Relaxed structures from a DFT study of CHCC(CH)O adsorbed on Ir(100)

They can include metastable forms and reference structures, such as a clean host or a free molecule. Learned potentials proposed many of the starting structures, and made any amorphous part.

A slab (C4H2Ir80O), relaxed in rev-vdW-DF2 with the first 48 atoms held:
87
Lattice="10.9144 0 0 0 10.9144 0 0 0 25" pbc="T T F"
Ir 0 0 6
Ir 2.729 0 6
Ir 5.457 0 6
Ir 8.186 0 6
Ir 0 2.729 6
Ir 2.729 2.729 6
Ir 5.457 2.729 6
Ir 8.186 2.729 6
Ir 0 5.457 6
Ir 2.729 5.457 6
Ir 5.457 5.457 6
Ir 8.186 5.457 6
Ir 0 8.186 6
Ir 2.729 8.186 6
Ir 5.457 8.186 6
Ir 8.186 8.186 6
Ir 1.364 1.364 7.929
Ir 4.093 1.364 7.929
Ir 6.822 1.364 7.929
Ir 9.55 1.364 7.929
Ir 1.364 4.093 7.929
Ir 4.093 4.093 7.929
Ir 6.822 4.093 7.929
Ir 9.55 4.093 7.929
Ir 1.364 6.822 7.929
Ir 4.093 6.822 7.929
Ir 6.822 6.822 7.929
Ir 9.55 6.822 7.929
Ir 1.364 9.55 7.929
Ir 4.093 9.55 7.929
Ir 6.822 9.55 7.929
Ir 9.55 9.55 7.929
Ir 0 0 9.859
Ir 2.729 0 9.859
Ir 5.457 0 9.859
Ir 8.186 0 9.859
Ir 0 2.729 9.859
Ir 2.729 2.729 9.859
Ir 5.457 2.729 9.859
Ir 8.186 2.729 9.859
Ir 0 5.457 9.859
Ir 2.729 5.457 9.859
Ir 5.457 5.457 9.859
Ir 8.186 5.457 9.859
Ir 0 8.186 9.859
Ir 2.729 8.186 9.859
Ir 5.457 8.186 9.859
Ir 8.186 8.186 9.859
Ir 1.364 1.368 11.823
Ir 4.093 1.36 11.826
Ir 6.821 1.368 11.823
Ir 9.55 1.359 11.842
Ir 1.358 4.089 11.83
Ir 4.093 4.096 11.825
Ir 6.827 4.089 11.83
Ir 9.55 4.099 11.845
Ir 1.372 6.802 11.805
Ir 4.093 6.814 11.82
Ir 6.814 6.802 11.805
Ir 9.55 6.819 11.804
Ir 1.374 9.563 11.802
Ir 4.093 9.556 11.821
Ir 6.812 9.563 11.802
Ir 9.55 9.557 11.794
Ir 2.719 0.002 13.643
Ir 5.466 0.002 13.643
Ir 2.725 2.727 13.642
Ir 5.461 2.727 13.642
Ir 2.719 5.454 13.644
Ir 5.467 5.454 13.644
Ir 0.09 8.199 13.633
Ir 2.734 8.185 13.623
Ir 5.452 8.184 13.623
Ir 8.095 8.199 13.633
Ir 0.004 2.724 13.653
Ir 8.182 2.724 13.653
Ir 8.209 5.494 13.729
Ir 10.891 5.494 13.729
Ir 8.218 10.884 13.725
Ir 10.882 10.884 13.726
C 9.55 8.524 15.03
C 9.55 9.979 15.168
C 9.55 5.956 15.295
C 9.547 7.324 15.964
H 9.551 5.174 16.072
H 9.55 10.437 16.169
O 9.54 7.448 17.177

A slab (C4H2Ir80O), relaxed in rev-vdW-DF2 with the first 48 atoms held:
87
Lattice="10.9144 0 0 0 10.9144 0 0 0 25" pbc="T T F"
Ir 0 0 6
Ir 2.729 0 6
Ir 5.457 0 6
Ir 8.186 0 6
Ir 0 2.729 6
Ir 2.729 2.729 6
Ir 5.457 2.729 6
Ir 8.186 2.729 6
Ir 0 5.457 6
Ir 2.729 5.457 6
Ir 5.457 5.457 6
Ir 8.186 5.457 6
Ir 0 8.186 6
Ir 2.729 8.186 6
Ir 5.457 8.186 6
Ir 8.186 8.186 6
Ir 1.364 1.364 7.929
Ir 4.093 1.364 7.929
Ir 6.822 1.364 7.929
Ir 9.55 1.364 7.929
Ir 1.364 4.093 7.929
Ir 4.093 4.093 7.929
Ir 6.822 4.093 7.929
Ir 9.55 4.093 7.929
Ir 1.364 6.822 7.929
Ir 4.093 6.822 7.929
Ir 6.822 6.822 7.929
Ir 9.55 6.822 7.929
Ir 1.364 9.55 7.929
Ir 4.093 9.55 7.929
Ir 6.822 9.55 7.929
Ir 9.55 9.55 7.929
Ir 0 0 9.859
Ir 2.729 0 9.859
Ir 5.457 0 9.859
Ir 8.186 0 9.859
Ir 0 2.729 9.859
Ir 2.729 2.729 9.859
Ir 5.457 2.729 9.859
Ir 8.186 2.729 9.859
Ir 0 5.457 9.859
Ir 2.729 5.457 9.859
Ir 5.457 5.457 9.859
Ir 8.186 5.457 9.859
Ir 0 8.186 9.859
Ir 2.729 8.186 9.859
Ir 5.457 8.186 9.859
Ir 8.186 8.186 9.859
Ir 1.367 1.374 11.807
Ir 4.095 1.368 11.812
Ir 6.814 1.366 11.801
Ir 9.542 1.375 11.815
Ir 1.36 4.086 11.828
Ir 4.085 4.099 11.811
Ir 6.82 4.098 11.805
Ir 9.557 4.089 11.829
Ir 1.354 6.816 11.834
Ir 4.09 6.827 11.823
Ir 6.826 6.828 11.824
Ir 9.551 6.827 11.84
Ir 1.37 9.535 11.816
Ir 4.097 9.543 11.817
Ir 6.822 9.541 11.817
Ir 9.545 9.556 11.815
Ir 2.762 0 13.624
Ir 5.464 0.003 13.629
Ir 2.734 2.731 13.641
Ir 5.447 2.735 13.631
Ir 8.135 2.762 13.634
Ir 2.725 5.452 13.64
Ir 5.456 5.455 13.635
Ir 8.176 5.455 13.637
Ir 2.727 8.179 13.646
Ir 5.465 8.184 13.642
Ir 8.126 0.046 13.679
Ir 10.913 5.43 13.654
Ir 8.198 8.213 13.727
Ir 10.893 8.201 13.719
Ir 0.133 10.897 13.673
Ir 10.861 2.69 13.758
C 9.536 0.196 15.118
C 10.415 1.32 15.262
C 9.533 8.537 15.303
H 9.541 7.721 16.042
C 9.551 9.872 16.015
H 0.057 1.451 16.201
O 9.587 9.96 17.227
